{"compound": "NbNiSi", "space_group": "F-43m, no. 216", "system": "manganese at the niobium position, 1 in 8", "method": "r2SCAN", "total magnetic moment per cell [μB]": 5.685, "largest local spin magnetic moment μ_spin [μB]": 3.878}
{"compound": "Pb3SeTe2", "space_group": "Immm, no. 71", "method": "PBEsol", "theoretical band gap [eV]": 0.40}